| Crystal | Space group | Case | Method | Remark | Isotropic ¹⁷⁷Hf hyperfine coupling a [MHz] | Axial ¹⁷⁷Hf hyperfine coupling b (A∥ = a + 2b) [MHz] |
|---|---|---|---|---|---|---|
| baddeleyite-type HfO₂ | - | defect pair of a Si-for-Hf substitution and a Zr-for-Hf substitution, charge -1, spin 1/2, about C1 symmetry, nucleus: Hf with 7 O at 2.03 to 2.24 Å, 3.46 Å from the atom with the most spin | PBEsol on HSE06 geometries | the isotropic part lacks core polarization | 16.2 | 0.98 |
| HfZrO₄ (hafnium zirconium oxide) | Pc | defect pair of a La-for-Hf substitution and a Si-for-Hf substitution, polar orthorhombic phase, Hf and Zr in alternate (001) planes, charge 0, spin 1/2, about C1 symmetry, nucleus: Hf with 7 O at 2.07 to 2.20 Å, 2.14 Å from the atom with the most spin | r2SCAN on HSE06 geometries | a lower, rearranged state exists; the isotropic part lacks core polarization | -14.4 | -0.48 |